Computed values

Q: What does RPBE//rev-vdW-DF2 give for the reaction CH3CH2I* → C2H5* + I* on Ru(0001) precovered with 11.8 F per nm² (1.02 nm² cell) (remark: the layer rearranges into a higher form than its reference, and a lower one may exist; the barrier may be far too high, as the path may not begin at the reactant's lowest pose; only an estimate, as no saddle converged)?
A: The reverse activation barrier from the separately adsorbed products is 1.56 eV.

Q: What does RPBE ΔSCF on r²SCAN+rVV10 geometries give for a Ti atom (bonded to 4 I, and to 2 Si and 2 Ti of the surface) of intact adsorbed TiI4 on pristine (001) facet of C54-type TiSi₂ (θ = 0.64 nm⁻²) (remark: not checked against measurements; the thin slab distorts; the surface is metastable, as it has a lower form; partly dissociated, with a bond stretched by over 18%; less sure for a transition metal in a compound)?
A: The core-level Ti 2p3/2 binding-energy shift (relative to Ti bonded to 4 I in gaseous titanium tetraiodide, after adding the adsorbate-free surface's work function) is -4.84 eV.

Task: estimate the RPBE//rev-vdW-DF2 result for the reaction Al(CH3)3F* → Al(CH3)3* + F* on Pt(111) (remark: a bond is so stretched that an adsorbate may be little more than its pieces).
Answer: reaction barrier measured from the adsorbed reactant 1.55 eV

Q: What does ωB97M-V/SMD//B3LYP-D4 with no outer waters give for Hf(OH)₄(H₂O)₂ + C₆H₁₅NO₃ = Hf(C₆H₁₂NO₃)(OH)(H₂O)₂ + 3 H₂O (aqueous) (ligand, in any protonation state: triethanolamine) (remark: not checked against measurements, and ωB97M-V/SMD's mean absolute error on binding constants is 9.3 log units)?
A: The log10 equilibrium constant (25 °C) is 9.2 and the standard reaction Gibbs energy at 25 °C is -52.3 kJ/mol.

Task: estimate the r²SCAN on HSE06 geometries result for beryllium at the aluminum position in AlN (charge 0, spin 1/2, about C3v symmetry, nucleus: N with 4 Al at 1.89 to 1.90 Å, 2.88 Å from the atom with the most spin, mean of 3 alike).
Answer: CQ(¹⁴N) 0.21 MHz and spin density integrated over the atom's Voronoi cell 0.047 electrons

Q: What does optB88-vdW//rev-vdW-DF2 give for the Al(CH₃)₂* + RuF₅* → Al(CH₃)₂F* + RuF₄* step on the (110) surface of RuAl with mixed Al/Ru termination (remark: the same calculation in rev-vdW-DF2 missed its lab check)?
A: The E_act vs. separately adsorbed reactants is 0.25 eV.

Q: What does PBE0-D3(BJ)//ωB97X-D3(BJ) give for gaseous Fe(C6H6)(C4H6) (name: (benzene)(butadiene)iron) (remark: not checked against measurements; the double hybrid and the other functionals disagree)?
A: The first vertical ionization energy is 6.19 eV and the ionization energy (adiabatic) is 5.70 eV.

Q: What does binary-encounter-Bethe (BEB) theory on Hartree-Fock orbitals with an ωB97M-V threshold give for gaseous MoSF2 (name: difluorosulfidomolybdenum) (remark: not checked against measurements)?
A: The electron-impact TICS at 10 eV is 0.0239 Å² and the electron-impact TICS at 12 eV is 0.175 Å².

Task: estimate the r²SCAN result for an O atom (bonded to 1 In and 2 Ga; 2.76 Å from the defect) at an O vacancy (charge 0; the missing O was bonded to 3 Ga; nearest metals Ga at 1.4 Å, Ga at 1.7 Å, Ga at 2.8 Å, Ga at 3.1 Å and Ga at 3.3 Å) in amorphous oxide of In and Ga in the atomic ratio 1:5 (remark: such values missed their lab check; a learned potential made the glass; includes a lasting rearrangement of the glass).
Answer: C_Q(¹⁷O) 6.18 MHz and electric field gradient asymmetry parameter 0.43

Task: estimate the DD-PBE0 on HSE06 geometries result for a complex of fluorine at the oxygen position and silicon at the hafnium position in monoclinic HfO₂ (charge 0, spin 1/2, on the O site with 3 Hf at a mean 2.08 Å, about C1 symmetry, nucleus: F with 2 Hf at 2.07 to 2.19 Å, part of the defect, 2.54 Å from the atom with the most spin).
Answer: Fermi contact hyperfine constant for ¹⁹F 340 MHz, ¹⁹F axial hyperfine parameter (A∥ − a_iso)/2 35.7 MHz and spin density integrated over the atom's Voronoi cell 0.047 electrons

Q: What does r²SCAN+rVV10 give for Ru_5 supported on CH₃-passivated Si(111), every top-layer Si atom capped by a single CH₃ (adsorbed without reacting with the surface) (remark: this method missed its lab check; may include a change of the surface itself; an atom lies within the surface; the lowest form lies wholly beneath the top layer; the two forms lie at unlike depths, so it's no preference of shape; the flat form isn't level)?
A: The E(heaped or upright) − E(flat-lying) is 13.91 eV.

Task: estimate the r²SCAN ΔSCF result for an added O atom (bonded to 6 W at 1.96 to 2.68 Å; 3.6 Å into the electrode from the electrode's outer plane) at interstitial O (3.6 Å into the electrode from the electrode's outer plane) in a stack of W(110)/a-SiO₂/W(110) stack with 1.8 extra O atoms per nm² (remark: atoms' shifts narrowly missed their lab check; one small model of the interface; the stack has a lower, rebuilt form; the shift's zero is unsure by a few tenths of an eV; includes this model's interface dipole).
Answer: O 1s XPS peak shift toward higher binding energy relative to the mean line of defect-free a-SiO₂ at 3–5.5 Å from the metal -0.57 eV

Q: What does HSE06 on r²SCAN geometries give for a Zn atom (bonded to 5 O at 1.94 to 2.30 Å) in amorphous oxide with a metal composition of In:Ga:Zn = 2:1:3 (defect-free, melt-quenched sample 4) (remark: such values missed their lab check; a learned potential made the glass)?
A: The electric quadrupole interaction constant C_Q(⁶⁷Zn) is -20.0 MHz.

Q: What does r²SCAN give for Se-doped BP (F-43m, 3.12% of P sites substituted, 1.3×10²¹ cm⁻³) (neutral dopants on a regular lattice, r2SCAN cell of the dopant-free crystal, SOC off) (remark: not checked against measurements)?
A: The ΔEV on doping (host-core aligned) is -0.072 eV, the Bloch spectral weight of the VB edge is 99 %, the fraction of the valence band edge state on selenium is 1.4 %, the conduction-band shift ΔEc relative to the undoped crystal, aligned at the host cores is -0.088 eV, the Bloch character retained by the conduction band edge is 98 % and the Se character at the bottom of the conduction band is 3.5 %.

Task: estimate the transition-state theory on ωB97M-V//r²SCAN+rVV10 result for the reaction HfCl4 → HfCl3* + Cl* (dissociative adsorption) on bare m-WO₃(001) (cell cross-section 1.08 nm² parallel to the surface) (remark: r2SCAN+rVV10 missed its lab check on barriers; the saddle may be that of another motion).
Answer: log10(k/s⁻¹) from the adsorbed state at 100 °C 6.1, log10(k/s⁻¹) from the adsorbed state at 200 °C 7.4, log10(k/s⁻¹) from the adsorbed state at 300 °C 8.2 and log10(k/s⁻¹) from the adsorbed state at 400 °C 8.8

Task: estimate the LAK ΔSCF on r²SCAN geometries result for an In atom (neighbours O at 2.04, 2.09, 2.09 and 2.10 Å; nearest metal Zn at 3.18 Å) in amorphous In-Ga-Zn oxide (In:Ga:Zn = 2:1:2) (defect-free, quenched sample 5) (remark: not checked against measurements; a learned potential made the glass).
Answer: core-electron binding energy shift ΔCEBE of In 3d from the In mean in the defect-free film 0.46 eV

Task: estimate the HISS result for a complex of aluminum at the silicon position and zirconium at the silicon position in low quartz (SiO₂) (net spin moment: 2 μB for charge +1, 1 μB for charge 0, metastable defect configuration for charge +1) (remark: the same atoms are lower as another defect; from an extrapolated curve; such values missed their lab check).
Answer: lattice relaxation energy in charge state +1, starting from the relaxed structure of charge state 0 1.40 eV and mean number of phonons emitted (Huang–Rhys factor) on relaxing in charge state +1 from the charge 0 geometry 43

Task: estimate the DD-r²SCAN + one-dimensional multiphonon theory with HSE06 coupling result for copper at the silicon position in β-SiC (spin state with total moment 2 μB for defect charge +1 and 3 μB for defect charge 0) (remark: the spin is unsure; from an extrapolated curve; such values missed their lab check badly, and real capture can be far faster).
Answer: direct non-radiative multiphonon capture cross-section for holes at 300 K, defect initially in charge state 0 4.9e-15 cm²

Q: What does r²SCAN+rVV10 give for an O atom (in C2H5O; bonded to C, and to C of the surface) of reacted EtOH (split into C2H5O (on C) and H (on C)) on bare diamond(100), with symmetric dimers (2×1) (coverage 0.99 per nm²) (remark: other products may be lower)?
A: The bond distance R(O–C) is 1.43 angstrom, the adsorbate–surface O–C bond length is 1.39 angstrom and the height along the surface normal, measured from the adsorbate-free slab's topmost heavy atom is 1.3 angstrom.

Task: estimate the G0W0@ωB97X-D3(BJ)//ωB97X-D3(BJ) result for gaseous MnCp(CO)(NCMe) (name: (acetonitrile)(carbonyl)(cyclopentadienyl)manganese) (remark: not checked against measurements; a ground state's spin is unsure).
Answer: IE of occupied level 13, numbered from the top with degenerate levels merged 13.7 eV, IE of occupied level 14, numbered from the top with degenerate levels merged 15.7 eV, IE of occupied level 15, numbered from the top with degenerate levels merged 16.8 eV, IE of occupied level 16, numbered from the top with degenerate levels merged 17.0 eV, IE of occupied level 17, numbered from the top with degenerate levels merged 17.0 eV and IE of occupied level 18, numbered from the top with degenerate levels merged 17.1 eV

Task: estimate the rev-vdW-DF2 result for the reaction Cu(dmap)2* + H* → Cu(dmap)* + Hdmap* on Al-terminated θ-CuAl2(001) precovered with 16.4 H per nm² (1.83 nm² cell, Hdmap: 1-dimethylamino-2-propanol, dmap: 1-dimethylamino-2-propoxide) (remark: this method missed its lab check on clean surfaces' barriers; the barrier may be far too high, as the path may not begin at the reactant's lowest pose; the surface itself rearranges; the layer rearranges into a higher form than its reference, and a lower one may exist; may include a further rebuilding of the surface; the clean surface was searched harder than the layer; the clean surface's cell may differ in width; the clean surface's value is doubtful).
Answer: ETS(covered) − ETS(clean), both relative to the gas phase 3.10 eV

Q: What does binary-encounter-Bethe (BEB) theory on G0W0 levels//ωB97X-D3(BJ) give for gaseous IrO2(OH)2 (name: dihydroxodioxoiridium) (remark: not checked against measurements)?
A: The electron-impact TICS at 70 eV is 11.9 Å², the electron-impact TICS at 100 eV is 12.2 Å², the electron-impact TICS at 200 eV is 10.5 Å², the electron-impact TICS at 500 eV is 6.60 Å² and the electron-impact TICS at 1000 eV is 4.11 Å².

Task: estimate the r²SCAN ΔSCF result for an added O atom (bonded to 4 Ta at 2.04 to 2.10 Å; 3.3 Å into the electrode from the electrode's outer plane) at interstitial O (3.3 Å into the electrode from the electrode's outer plane) in a stack of amorphous SiO2 between TaN(001) electrodes with 4.0 more O per nm² (remark: atoms' shifts narrowly missed their lab check; one small model of the interface; includes a wider rearrangement of the stack; the shift's zero is unsure by a few tenths of an eV; includes this model's interface dipole).
Answer: O 1s XPS peak shift toward higher binding energy relative to the mean line of defect-free a-SiO₂ at 3–5.5 Å from the metal -1.31 eV

Q: What does r²SCAN-D4//ωB97X-D3(BJ) give for the homogeneous gas reaction in which CoCl₂ oxidatively adds CH₃CH₂I to afford Co(C₂H₅)Cl₂I (remark: the same calculation in ωB97M-V missed its lab check on transition metals' reaction enthalpies; spin-contaminated; a ground state's spin is unsure)?
A: The enthalpy of reaction at 298 K is 20.7 kJ/mol.

Q: What does r²SCAN+rVV10 give for ZrO₂ (polar orthorhombic Pca2₁) doped with Ga on 6.25% of the cation sublattice and charge-balanced by vacancies on 1.56% of O sites (εxx = εyy = +1% referred to the polar phase's (001) plane, this phase's own lowest-energy orientation, one SQS realization, Zr₃₀Ga₂O₆₃)?
A: The effective coordination number of gallium is 4.9, the mean bond length of gallium atoms is 1.958 angstrom, the effective coordination number of zirconium is 6.5, the mean bond length of zirconium atoms is 2.141 angstrom, the effective coordination number of oxygen is 3.3 and the mean bond length of oxygen atoms is 2.129 angstrom.

Task: estimate the r²SCAN result for an H atom (neighbours Zn at 1.60 Å (which has 3 O), Zn at 1.69 Å (4 O); nearest O at 2.27 and 2.57 Å) at an O vacancy with one H 2.4 Å away (charge 0; as H on metal; the missing O was bonded to 2 In and 2 Zn; the metals nearest to the vacant site are In at 1.8 Å, In at 2.0 Å, In at 2.5 Å, Zn at 2.5 Å and Zn at 2.8 Å) in amorphous oxide with a metal composition of In:Ga:Zn = 5:1:6 (remark: a learned potential made the glass; it may ionize in a larger cell; this form is never the stable one in HSE06).
Answer: s-projected atomic spin population (PAW sphere) 0.018 electrons

Q: What does HSE06 on r²SCAN geometries give for a Ga atom (with a share of the trapped electrons; neighbours O at 1.83, 1.91 and 1.94 Å; nearest metal Ga at 2.43 Å; 2.36 Å from the defect) at an O vacancy holding one H (charge -1; as H on metal; the missing O was bonded to 2 In and 1 Ga; nearest metals In at 1.6 Å, Ga at 2.4 Å, In at 2.4 Å, Ga at 2.8 Å and Zn at 3.1 Å) in amorphous In-Ga-Zn oxide (In:Ga:Zn = 2:3:1) (remark: such values missed their lab check; a learned potential made the glass; metals trap two of the electrons, and in HSE06 such forms are almost never as stable as charge +1)?
A: The C_Q(⁷¹Ga) is -18.3 MHz and the electric field gradient asymmetry parameter is 0.36.

Q: What does GGA-PBEsol give for the band of the antisymmetric deformation of GeH3 bonded to Si (4 modes per cell) at the reacting site after the step Ge2H6(g) → GeH3* + GeH3* (at the two atoms of one dimer (bare Si and bare Si)) on 2×1-reconstructed (001) face of Si₀.₂₅Ge₀.₇₅ otherwise covered with hydrogen (cell covering 2.5 square nanometres) (remark: not checked against measurements; the product may have lower forms)?
A: The infrared intensity per cell for polarization perpendicular to the surface is 2.0 km/mol.

Task: estimate the r²SCAN+rVV10 result for layered hexagonal (held flat) AlN with Mg on 16.7% of the cation sites and Ge on 16.7% of the cation sites (stress-free, one quasi-random Al32Mg8Ge8N48 cell) (remark: not checked against measurements).
Answer: cell length a 3.330 angstrom and lattice parameter c 4.223 angstrom

Q: What does rev-vdW-DF2 give for subsurface interstitial F under the Si/Ti-terminated TiSi(210) surface (axes b < c < a, 1.0 F atoms/nm², most stable site up to 2.15 Å deep) (remark: a host atom moved far off its site)?
A: The signed vertical distance of F above the clean slab's top atoms is -1.26 angstrom, the F–Ti nearest-neighbour distance is 1.99 angstrom, the F–Si nearest-neighbour distance is 2.14 angstrom and the Bader charge on F is -0.88 e.

Task: estimate the ωB97M-V/C-PCM//B3LYP-D4 result for HF/H₃PO₄ attack on the Si–O bond of Si(NH₂)₃–OSiH₃ (SiON cluster model) in water (1 M pre-complexed etchant, +3 explicit H2O, associative route) (remark: this method missed its lab check).
Answer: Gibbs energy change ΔG for forming the prereaction complex from the separated reactants at 25 °C 7.3 kJ/mol, free energy of TS1 (Si–F formation with H transfer) relative to the isolated reactants at 25 °C 18.1 kJ/mol, ΔG for forming the first intermediate, an adduct, from the separate reactants at 25 °C -43.9 kJ/mol, Gibbs free energy of the second transition state (H transfer) relative to the separated reactants at 25 °C -42.7 kJ/mol, Gibbs free energy change from the separated reactants to the second intermediate, an adduct, at 25 °C -66.7 kJ/mol and Gibbs energy ΔG at 25 °C of the third intermediate (an adduct) referenced to infinitely separated reactants -30.0 kJ/mol

Q: What does PBEsol (partly with r²SCAN force constants) + T-matrix and Boltzmann transport give for Sn on As's site in zinc-blende InAs (F-43m) (charge +1, 2 unpaired electrons, no free-carrier scattering, 1e20 defects/cm³, 300 K, relaxation-time approximation) (remark: the same calculation in r2SCAN missed its lab check on dopants that give free carriers; the defect's scattering is probably a little low; leaves out scattering by the defect's spin or reorientation; rough, as its electronic state depends on the k-points; the host's gap nearly or wholly closes in this functional)?
A: The upper cutoff frequency for 50% of the cumulative phonon thermal conductivity is 0.79 THz and the phonon mean free path ℓ at which the normalised accumulated κ is 50% is 320 nm.